Crystal	Space group	Case	Method	Remark	Result
rutile O2Sn	-	Al_Sn–In_Sn, charge -1, spin 1/2, about Cs symmetry, nucleus: In with 6 O at 2.11 to 2.31 Å, part of the defect, 2.31 Å from the atom with the most spin	PBEsol on HSE06 geometries	-	indium-115 quadrupole coupling constant eQV_zz/h 139 MHz; net spin within the atom's Voronoi cell -0.004 electrons
bixbyite In2O3	-	Mg_In–Zn_In, charge -1, spin 1/2, on the In site with 6 O at a mean 2.18 Å and the In site with 6 O at a mean 2.19 Å, about C1 symmetry, nucleus: In with 6 O at 2.13 to 2.25 Å, 4.8 Å from the atom with the most spin	hybrid DFT (HSE06)	this charge is never the stable one; the sign means little, as η is near 1	indium-115 quadrupole coupling constant eQV_zz/h 103 MHz; EFG asymmetry parameter η 0.91
monoclinic HfO2	P21/c	F_O–In_Hf, charge -1, spin 1/2, on the O site with 3 Hf at a mean 2.08 Å, about C1 symmetry, nucleus: In with 6 O at 2.16 to 2.41 Å and 1 F at 2.28 Å, part of the defect and with the most spin	hybrid DFT (HSE06)	this charge is never the stable one; the sign means little, as η is near 1	indium-115 quadrupole coupling constant eQV_zz/h -103 MHz; EFG asymmetry parameter η 1
monoclinic GaInO4Zn	P2/m	W_In, Ga and Zn ordered in rows, charge +1, spin 1, on the In site with 6 O at a mean 2.19 Å, about C2h symmetry, nucleus: In with 6 O at 2.14 to 2.24 Å, 3.33 Å from the atom with the most spin, mean of 4 alike	DD-PBE0 on HSE06 geometries	sensitive to the k-mesh	indium-115 quadrupole coupling constant eQV_zz/h 154 MHz; net spin within the atom's Voronoi cell 0.017 electrons